[rigid-ion Morse (force field)] Ba3ZrTi2O9 (barium zirconium titanium oxide) (P4mm), uniaxially strained by +3% along [100] (remark: doubtful): mean atomic volume = 13.7 Å³/atom
[GFN1-xTB (tight binding)] As4Ga8NP3 (R3m), (0001) biaxial strain, ε = +0.75%: mean atomic volume = 22.2 Å³/atom
[GGA-PBE] GeIr3PtSi3 (Pm): density = 12.79 g/cm³, ⟨dNN⟩ = 2.426 Å, a = 5.544 Å, unit-cell edge length b = 3.492 Å, unit-cell parameter c = 6.226 Å, β (conventional cell) = 90.50 deg
[rev-vdW-DF2] InGa5N6 (indium gallium nitride) (R3): electron effective mass m* = 0.11 m_0